Computed values

Compound	Space group	System	Method	Remark	Result
HZO	Pc	complex formed by a N atom occupying an O lattice site and an Y atom occupying a Hf lattice site, polar ortho. phase, Hf and Zr (001) planes stacked alternately, O site of coordination number 3, net charge +2, C1 defect symmetry	RPBE at r2SCAN's lattice	-	average distance between the defect N atom and 2 neighboring O atoms 1.475 Å
M-phase (P21/c) HfO₂ (001) film with 6 layers of metal ions and vacuum on both sides	-	p(2×1), clean surfaces, 1 substitutional Ba at Hf sites with 1 O vacancy per 53 Å² cell, dopants in the surface cation layer	PBEsol on r2SCAN+rVV10 geometries	the same calculation in r2SCAN+rVV10 missed its lab check; includes a lasting rearrangement of the host	Ba segregation energy relative to the film center, negative if favourable -3.864 eV per Ba
wurtzite zinc oxide	-	complex formed by a Cu atom occupying a Zn lattice site and an In atom occupying a Zn lattice site, charge +1, spin 1/2, about C1 symmetry, nucleus: Zn with 4 O at 1.94 to 2.00 Å, 3.34 Å from the atom with the most spin	PBEsol on HSE06 geometries	the isotropic part lacks core polarization	⁶⁷Zn isotropic hyperfine interaction A_iso -3.29 MHz; axial hyperfine parameter b(⁶⁷Zn) (where A∥ = a + 2b) 0.37 MHz
gaseous In(NH2)(NHtBu)2	-	name: amidobis(tert-butylamido)indium	binary-encounter-Bethe (BEB) theory on G0W0 levels//ωB97X-D3(BJ)	not checked against measurements	electron-impact total ionization cross section (TICS) at 70 eV 36.4 Å²; electron-impact total ionization cross section (TICS) at 100 eV 35.5 Å²; electron-impact total ionization cross section (TICS) at 200 eV 28.3 Å²; electron-impact total ionization cross section (TICS) at 500 eV 16.8 Å²; electron-impact total ionization cross section (TICS) at 1000 eV 10.2 Å²
aqueous cleavage of the Si-O bond of Si(OSi(OH)3)2(OH)-OSi(OH)3 (a cluster model of SiO2) by water (helped by H3PO4)	-	3 added explicit waters, c(etchant) = 1 mol/L, along the associative path	PBE0-D3(BJ)/SMD//B3LYP-D4	this method missed its lab check	relative Gibbs energy of the pre-reactive complex (25 °C, separated reactants as zero) -2.3 kJ mol⁻¹; Gibbs free energy of the first transition state (Si-O bond formation) relative to the separated reactants at 25 °C 62.2 kJ mol⁻¹; relative Gibbs energy of intermediate 1 (adduct, 25 °C, separated reactants = 0) 59.6 kJ mol⁻¹; G(INT2, adduct) − G(separated reactants) at 25 °C 65.7 kJ mol⁻¹; Gibbs free energy change from the isolated reactants to transition state 3 (silicon–oxygen bond scission) at 25 °C 76.4 kJ mol⁻¹; G_rel of the product complex (25 °C, reference: infinitely separated reactants) 19.0 kJ mol⁻¹
CH₃C(CH)CH₂(ads) → CH₃C(CH)CH(ads) + H(ads) on Al/Cu-terminated θ-CuAl₂(101)	-	-	rev-vdW-DF2	not checked against measurements; the surface itself rearranges	reaction energy with each species adsorbed separately 0.31 eV
amorphous In-Ga oxide (In:Ga = 1:1)	-	Ga atom (bonded to 4 O; 2.99 Å from the defect) at interstitial H (charge -1; as H on metal; nearest metals Ga at 1.7 Å, In at 1.9 Å, Ga at 2.9 Å, Ga at 3.0 Å and In at 3.5 Å)	LAK on r2SCAN geometries	such values missed their lab check; a learned potential made the glass; usually not the lowest form at this charge	⁷¹Ga quadrupolar coupling constant C_Q 24.4 MHz
fully NH-covered TiN(111), with NH on the N sites that continue the bulk lattice	-	Xe atom (no bond to the surface) of reacted XeF2 (split into Xe (with no bond to the surface) and 2 × F (on Ti)), coverage 1.08 × 10¹⁴ cm⁻²	RPBE ΔSCF on r2SCAN+rVV10 geometries	not checked against measurements; an idealized termination; other products may be lower; the hole is probably overscreened in this small cell	XPS chemical shift of Xe 3d5/2 vs. Xe bonded to 2 F in XeF₂(g) (adsorbate-free surface work function added) -5.35 eV
zinc-blende gallium phosphide	F4̄3m	Ti atom occupying a Ga lattice site, charge -1, spin 1, about Td symmetry, nucleus: Ga with 4 P at 2.35 to 2.36 Å, 7.72 Å from the atom with the most spin, mean of 12 alike	hybrid DFT (HSE06)	the isotropic part lacks core polarization	A_iso(⁶⁹Ga) 1.77 MHz; ⁶⁹Ga anisotropic hyperfine parameter b (A∥ = a + 2b) 0.07 MHz
amorphous oxide with a metal composition of In:Ga:Zn = 3:1:1	-	In atom (bonded to 6 O; to 5 O without the defect; 2.61 Å from the defect) at interstitial H (charge +1; as a hydroxyl; nearest metals Ga at 2.4 Å, In at 2.6 Å, Ga at 2.6 Å, In at 2.9 Å and In at 2.9 Å)	LAK on r2SCAN geometries	such values missed their lab check, which had only other elements; a learned potential made the glass	¹¹⁵In C_Q 277 MHz
amorphous oxide with a metal composition of In:Ga:Zn = 1:1:2	-	O atom (bonded to 1 Ga and 3 Zn; 3.06 Å from the defect) at interstitial H (charge -1; as a hydroxyl; nearest metals Zn at 2.4 Å, Zn at 2.4 Å, Zn at 2.5 Å, Zn at 2.8 Å and In at 2.9 Å)	HSE06 on r2SCAN geometries	such values missed their lab check; a learned potential made the glass; it may ionize in a larger cell; metals trap two of the electrons, and in HSE06 such forms are almost never as stable as charge +1; includes a lasting rearrangement of the glass	¹⁷O quadrupolar coupling constant C_Q -1.36 MHz
monoclinic gallium(III) oxide	-	complex formed by a Be atom occupying a Ga lattice site and a F atom occupying an O lattice site, charge: +1 e, spin: 1/2, sites: Ga (CN = 4, mean d(Ga–O) = 1.84 Å) and O (CN = 3, mean d(O–Ga) = 1.91 Å), approx. symmetry: C1	DD-PBE0 on HSE06 geometries	-	summed spin population Σρ(Be) -0.01 electrons; summed spin population Σρ(F) 0.01 electrons; summed spin population Σρ(Ga) -0.02 electrons; summed spin population Σρ(O) 1.02 electrons
non-crystalline In-Zn oxide of metal composition In:Zn = 1:2	-	O atom (bonded to 1 In and 3 Zn; 3.70 Å from the defect) at interstitial H (charge -1; as a hydroxyl; nearest metals Zn at 2.5 Å, Zn at 2.7 Å, In at 2.8 Å, Zn at 2.8 Å and In at 3.1 Å)	DFT (r2SCAN)	such values missed their lab check; a learned potential made the glass; it may ionize in a larger cell; metals trap two of the electrons, and in HSE06 such forms are almost never as stable as charge +1; includes a lasting rearrangement of the glass; the sign means little, as η is near 1	¹⁷O quadrupolar coupling constant C_Q -2.76 MHz; quadrupolar asymmetry 0.95
ferroelectric orthorhombic hafnia	-	complex formed by an Al atom occupying a Hf lattice site and an interstitial H atom, charge 0, C1 symmetry, atom: the defect's H, with 1 O and 1 Hf as neighbours	DFT (r2SCAN)	-	O-H-Hf angle 143 °; d(H···O) to the closest acceptor that O–H points towards 1.83 Å; O···O distance to the nearest acceptor that the O–H bond points toward 2.73 Å; ∠O–H···O (nearest acceptor faced by O–H) 151 °
the aqueous cleavage of the Si-H bond of SiH2(GeH3)-H (a cluster model of SiGe) by OH⁻ with N(CH3)4⁺	-	3 further explicit waters, etchant at 1 mol/L, its parts already together, an alternative to the lowest path found, associative path	PBE0-D3(BJ)/SMD//B3LYP-D4	this method missed its lab check	Gibbs free energy of activation ΔG‡ at 25 °C for the greatest climb from the reactants or any previously reached minimum 66.7 kJ mol⁻¹
amorphous InGaZnO4 of low density (4.75 g/cm³)	-	Zn atom (neighbours O at 1.94, 1.99, 2.00 and 2.02 Å; nearest metal Zn at 2.83 Å; 3.67 Å from the defect) at an O vacancy (charge +1; the missing O was bonded to 2 In and 1 Zn; nearest metals In at 2.1 Å, Zn at 2.4 Å, Zn at 2.8 Å, Zn at 3.7 Å and Ga at 4.0 Å)	DFT (r2SCAN)	not checked against measurements; a learned potential made the glass; the isotropic part lacks core polarization; this form is never the stable one in HSE06	isotropic HFCC of ⁶⁷Zn 12.6 MHz; principal ⁶⁷Zn HFCC (smallest in magnitude) 11.9 MHz; intermediate-magnitude ⁶⁷Zn A-tensor principal component 12.1 MHz; ⁶⁷Zn hyperfine principal value (largest in magnitude) 13.7 MHz
clean bixbyite Y₂O₃(111)	-	reaction Y* + Al(C2H5)3(g) → [1 Al in Y's place]* + Y(C2H5)3(g) at a top Y atom (originally bonded to 5 O), in-plane supercell area: 1.94 nm2	ωB97M-V//r2SCAN+rVV10	not checked against measurements	conversion energy ΔE_conv 3.27 eV
4H-silicon carbide	-	complex formed by a N atom occupying a C lattice site and a vacancy on the Si sublattice, C_h–Si_k site pair, total magnetization 1 μ_B (q = -2) and 0 μ_B (q = -3)	HISS	this method missed its lab check	(2-/3-) CTL above the VBM 3.07 eV; (2-/3-) CTL below the CBM 0.61 eV
gaseous Ta(NEt)I3	-	name: (ethylimido)triiodotantalum	CCSD(T)//ωB97X-D3(BJ)	not checked against measurements	IE_v 9.09 eV; adiabatic ionization potential 8.95 eV; electron affinity E(optimized neutral) − E(optimized anion) 1.65 eV
(Ga, Lu) co-doped layered hexagonal AlN with 8.33% Ga and 8.33% Lu on the cation sites, layers held flat	-	relaxed lattice parameters and positions (zero stress), one Al₄₀Ga₄Lu₄N₄₈ SQS, no configurational averaging	DFT-LDA	not checked against measurements	energy difference from the wurtzite phase, E − E_wurtzite 197.0 meV per formula unit
single Cu atom adsorbed at the B step edge (triangular microfacet) of Pd(111)	-	-	DFT (PBEsol)	the same calculation in r2SCAN+rVV10 missed its lab check on barriers; the program warned about an electronic state	upper-terrace diffusion barrier (hopping) 0.116 eV; step-edge diffusion barrier (hopping along the step's foot) 0.368 eV; step-descent barrier by hopping, from the upper step edge 0.624 eV; Ehrlich–Schwoebel barrier for hopping (step-descent saddle energy minus terrace saddle energy) 0.550 eV; step-descent barrier by exchange, from the upper step edge 0.351 eV; ESB for descent by exchange (descent transition state relative to terrace transition state) 0.277 eV
an Al vacancy near the interface of SiO2 on the polar faces of Al0.25Ga0.75N	-	5.8 Å into the Al0.25Ga0.75N from interface 1, the metal face, (0001), of Al0.25Ga0.75N against SiO2, at a site bonded to 4 N	hybrid DFT (HSE06)	one site in one model; the defect moves or rebonds away from this site; this method missed its lab check	a_iso (14N, atom with the most spin, q = +4) 30.9 MHz
adsorbate-free Ni(111)	-	reaction H2 → H* + H* (dissociative adsorption), 0.83 nm² simulation cell	RPBE//r2SCAN+rVV10	not checked against measurements	precursor-state adsorption energy before reaction (negative = bound) 0.03 eV; E_rxn (product vs. separated reactants) -0.74 eV
the reaction Rh(Cp)* + H* → Rh* + CpH* on Rh(100)	-	-	harmonic transition-state theory on r2SCAN+rVV10//rev-vdW-DF2	the same calculation in rev-vdW-DF2 missed its lab check on barriers; only an estimate, as no saddle converged	log10 of the site-normalized forward rate constant in s⁻¹ at unit coverages, 200 °C -3.4; log10 of the site-normalized forward rate constant in s⁻¹ at unit coverages, 300 °C -0.6; log10 of the site-normalized forward rate constant in s⁻¹ at unit coverages, 400 °C 1.3; log10 of the reverse reaction rate per site in s⁻¹ at unit coverages and 300 °C 3.5
aqueous cleavage of the Si-F bond of Si(OSiH3)3-F (a cluster model of fluorinated SiO2) by H3PO4	-	3 added explicit waters, c(etchant) = 1 mol/L, along the associative path	PBE0-D3(BJ)/SMD//B3LYP-D4	this method missed its lab check	G(adduct intermediate) − G(separated reactants) at 25 °C 38.0 kJ mol⁻¹
hafnium silicate	I4₁/amd	complex formed by an Al atom occupying a Si lattice site and a vacancy on the O sublattice, ground-state configuration in each charge state	DD-r2SCAN	the pair may not be bound; not checked against measurements	(0/-) CTL above the VBM 5.02 eV; pressure coefficient of ε(0/-1) − E_V -4 meV/GPa; pressure dependence of the (0/-1) level depth below E_C, d(E_C − E_T)/dP 28 meV/GPa
one Ca atom on free-standing monolayer 1H-WSe2 with one Se vacancy in the upper face	-	at the transition state for passing through	r2SCAN+rVV10	the spin state depends on the k-mesh	Hirshfeld spin population of Ca, N↑ − N↓ 0.24 Bohr magnetons; net magnetic moment (spin) 2 Bohr magnetons
an As dangling bond (backed by one As, one Ga and one In) near the interface of Al2O3 on As-terminated In0.5Ga0.5As(001)	-	1.4 Å into the In0.5Ga0.5As from interface 2, the lower As-terminated (001) face of In0.5Ga0.5As against Al2O3, total charge 0, reaction: among the atoms of As• + H2S, a step that forms As-S	DFT (r2SCAN)	one path at one site in one model; a more direct path may be much lower; a doubtful saddle; no saddle lies above both ends; not checked against measurements	reverse reaction barrier 0.32 eV
AlSb (F-43m) with Zn on 3.12% of the Al sites (5.4×10²⁰ cm⁻³)	-	periodic array of neutral dopants, at the undoped r2SCAN+rVV10 lattice, no spin-orbit coupling	HSE06 on r2SCAN geometries	not checked against measurements	p/N_A 1; calculated undoped host band gap 1.739 eV
third transition state in the aqueous cleavage of the Si-Si bond of Si(SiH3)3-SiH3 (a cluster model of silicon) by water (helped by NH3)	-	3 further explicit waters, etchant at 1 mol/L, associative path; at this point: H transfer	ωB97M-V/SMD//B3LYP-D4	-	WBI(Si–Si_leaving) 0.03; IAO charge on the central Si atom 0.49 e; net atomic charge of the leaving Si from IAO population analysis -0.09 e
diamond (carbon)	-	complex formed by Be at a substitutional site and Be at a substitutional site, charge +1, spin 1/2, about Cs symmetry, nucleus: C with 4 C at 1.51 to 1.56 Å, 1.51 Å from the atom with the most spin	hybrid DFT (HSE06)	-	isotropic ¹³C hyperfine coupling constant -11.7 MHz; dipolar ¹³C hyperfine coupling constant T (A∥ = a_iso + 2T) 1.40 MHz; Voronoi spin population of the atom 0.000 electrons; net s-electron spin within the atom's projector augmented-wave sphere -0.002 electrons; p-orbital spin population in the atom's PAW sphere -0.003 electrons
clean β-Si₃N₄(0001) surface	-	N atom (bonded to 2 C and Ta, and to Si of the surface; N-C 1.49 to 1.50 Å, N-Ta 2.38 Å, N-surface Si 1.85 Å) of intact adsorbed Ta(NMe2)5, coverage 0.67 × 10¹⁴ cm⁻²	r2SCAN on r2SCAN+rVV10 geometries	the surface is metastable, as it has a lower form; at best metastable, as a reacted form is lower	ground-state Bader charge of N -1.47 e; Bader charge on N in the core-hole state, including the charge of the hole -1.31 e; change in adsorbate Bader electron population from the ground state to the core-hole state (overestimates electron transfer) 0.20